Computed values

- CuPt-type GaAs0.5Sb0.5: PBE (remark: doubtful) density of states within about 0.2 eV of the Fermi level 0.018 states/eV per atom
- B3N2P (P3m1): PBE density of states within about 0.2 eV of the Fermi level 0.053 states/eV per atom
- yttrium monobromide (P-3m1), 2D slab, number of layers: 2: r2SCAN+D3(BJ) density of states within about 0.2 eV of the Fermi level 1.382 states/eV per atom
- PtSn4 (Ccce): PBE (remark: doubtful) density of states within about 0.2 eV of the Fermi level 0.299 states/eV per atom